Computed values

HSE run on trigonal LaTiVO₆ [P3, No. 143] finished: calculated minimum direct band gap = 4.16 eV, calculated band gap in the presence of spin-orbit coupling = 4.11 eV
HSE run on monoclinic BaBON [P2₁/c, No. 14] finished: calculated minimum direct band gap = 4.07 eV, calculated band gap in the presence of spin-orbit coupling = 4.07 eV